Formula, Case, Method, Remark, Result
amorphous SiO2 surface with an OH density of 4.1 nm⁻², "reaction [CHO2]* + Ru(EtCp)2 → EtCp* + [CHO2]Ru(EtCp) (Ru(EtCp)2 = bis(ethylcyclopentadienyl)ruthenium) at a full inhibitor layer of HCOOH (bound by HCOOH + OH* → CHO2* + H2O; 4.1 per nm²), less one molecule per cell,, surface cell area 1.45 nm²", ωB97M-V//r²SCAN+rVV10, not checked against measurements; one patch of a glass that a learned potential made; the slab has a lower form, reaction energy (from the separated reactants to the adsorbed products) 1.51 eV
the reaction SiH3Cl* → SiH3* + Cl* on Mo(111), -, optB88-vdW//rev-vdW-DF2, not checked against measurements, reaction energy (each species adsorbed separately) -1.91 eV
amorphous HfO2 with 6.7 OH per nm², "reaction Ru(tmm)(CO)3 → Ru(tmm)(CO)2* + CO (Ru(tmm)(CO)3 = tricarbonyl(trimethylenemethane)ruthenium) at a full inhibitor layer of (dimethylamino)trimethylsilane (bound by SiMe3(NMe2) + H* → SiC3H9* + C2H7N; 2.5 per nm²), less one molecule per cell,, 1.19 nm² cell", ωB97M-V//r²SCAN+rVV10, not checked against measurements; one patch of a glass that a learned potential made, reaction energy (from the separated reactants to the adsorbed products) 0.07 eV; reaction energy (from the separated reactants to the separated products) 0.35 eV
amorphous MoO3 with 4.1 OH/nm² (model of the native oxide on Mo), "reaction Ru(EtCp)2 → C14H17Ru* + H* (by C-H scission; Ru(EtCp)2 = bis(ethylcyclopentadienyl)ruthenium), surface cell area 1.46 nm²", rev-vdW-DF2//r²SCAN+rVV10, not checked against measurements; one patch of a glass that a learned potential made, reaction energy (from the separated reactants to the adsorbed products) -0.92 eV
CHOH* → COH* + H* on the Al-terminated RuAl(100) surface, -, optB88-vdW//rev-vdW-DF2, not checked against measurements, reaction energy (each species adsorbed separately) 0.50 eV
hydroxylated (0001) surface of α-Al2O3 with a bridging OH density of 15.3 nm⁻², "reaction O-H* + O-SiH2(NEt2)* → (O)2SiH2* + HNEt2 (later ligand exchange; following O-H* + SiH2(NEt2)2 → O-SiH2(NEt2)* + HNEt2; the grafted Si is bonded to one O of the surface), 1.37 nm² supercell", ωB97M-V//r²SCAN+rVV10, not checked against measurements, "reaction energy (to the separated products, at the best site found) 0.55 eV; reaction energy (to the adsorbed products, before desorption) 0.55 eV"
"hydroxylated monoclinic ZrO2(-111), with 4.5 bridging OH per nm²", "reaction [C2H3O2]* + Zr(NMe2)4 → NMe2* + [C2H3O2]Zr(NMe2)3* (Zr(NMe2)4 = tetrakis(dimethylamido)zirconium) at a full inhibitor layer of acetic acid (bound by AcOH + OH* → C2H3O2* + H2O; 4.5 per nm²), less one molecule per cell,, 1.33 nm² cell", r²SCAN+rVV10, not checked against measurements; in the adsorbed product the ligand only bridges to the surface, reaction energy (from the separated reactants to the adsorbed products) -0.72 eV
the reaction CH3C(O)N* → CH3CO* + N* on Ni(111), -, rev-vdW-DF2, not checked against measurements, reaction energy (each species adsorbed separately) 0.35 eV
dimer-reconstructed Si(100)-(2×1) surface with each dimer atom capped by one H, "etch step (*Si)2(*SiH)SiCl + HCl(g) → (*Si)(*SiH)SiCl2 + *SiH (HCl breaking the Si-Si back bond), 1.18 nm² supercell", HSE06-D3(BJ)//r²SCAN+rVV10, not checked against measurements; other bonds change too, reaction energy (from the separated reactants to the product) -0.08 eV
RuH(PF3)4* → Ru(PF3)4* + H* step on ruthenium/silicon-terminated CsCl-type RuSi(110), -, optB88-vdW//rev-vdW-DF2, this method puts whole depositions too far uphill, reaction energy (each species adsorbed separately) -0.54 eV
reaction W(C6H6)2* + O* → W(cyclo[CCHCHCHCHCH])(C6H6)* + OH* on W(110), -, rev-vdW-DF2, this method puts whole depositions too far uphill, reaction energy (each species adsorbed separately) -3.38 eV
Al(Me-amd)(CH3)* → Al(Me-amd)* + CH3* on the Al/Co-terminated CoAl(110) surface, "Me-amd: N,N'-dimethylacetamidinate", optB88-vdW//rev-vdW-DF2, this method puts whole depositions too far uphill, reaction energy (each species adsorbed separately) -0.15 eV
surface reaction Rh(CH2CHCH2)(ads) + O(ads) → Rh(ads) + CH2CH(CH2)O(ads) on Rh(211), -, optB88-vdW//rev-vdW-DF2, this method puts whole depositions too far uphill, reaction energy (each species adsorbed separately) 1.25 eV
the reaction cyclo[C(CHCH2)CHCHCHCH]* + O* → cyclo[C(CHCH)CHCHCHCH]* + OH* on Ir(211), -, rev-vdW-DF2, not checked against measurements, reaction energy (each species adsorbed separately) 0.37 eV
the reaction RuO(dmbd)* → Ru(dmbd)* + O* on Ru(10-15), "dmbd: 2,3-dimethylbutadiene", optB88-vdW//rev-vdW-DF2, this method puts whole depositions too far uphill, reaction energy (each species adsorbed separately) -0.47 eV
CH2N* → CH2* + N* on the Si-terminated Mo5Si3(110) surface, -, rev-vdW-DF2, not checked against measurements, reaction energy (each species adsorbed separately) -0.12 eV